Calculated properties

When an O atom (bonded to 2 In, 1 Ga and 1 Zn; 3.97 Å from the defect) at interstitial H (charge -1; as a hydroxyl; nearest metals Ga at 2.4 Å, In at 2.5 Å, In at 2.8 Å, In at 3.0 Å and In at 3.6 Å) in non-crystalline In–Ga–Zn oxide with [In]:[Ga]:[Zn] = 3:2:1 is calculated with HSE06 on r2SCAN geometries (remark: such values missed their lab check; a learned potential made the glass; it may ionize in a larger cell; metals trap two of the electrons, and in HSE06 such forms are almost never as stable as charge +1), the quadrupole coupling C_Q of ¹⁷O is -3.38 MHz.
We ran r2SCAN on an interstitial metal atom, Hf, in a-SiN:H with hydrogen concentration of 20 at.% (charge state q = +4, lowest-energy site per supercell, averaged over supercells) (remark: this method missed its lab check; the glass is a bond-switching model) and found that its distance from Hf to its nearest atom is 2.06 Å.